A Ti atom (in Br2Ti; bonded to 2 Br, and to 2 O of the surface) of the adsorbed product of the step O-H* + O-TiBr3* → (O)2TiBr2* + HBr (earlier: TiBr4 binds at O-H and loses Br as HBr) on amorphous SiO2 surface at a coverage of 4.1 OH per nm² (adsorbed at a surface density of 0.69 × 10¹⁴ per cm²) was studied in r2SCAN+rVV10 (remark: one small patch, and a learned potential made the glass; the surface is metastable, as it has a lower form; the product may have lower forms), where its bond length Ti-Br equals 2.34 Å, its shortest bond length Ti-O (to the surface) equals 1.77 Å, its longest bond length Ti-O (to the surface) equals 1.80 Å and its height above the adsorbate-free surface's top heavy atom equals 0.2 Å.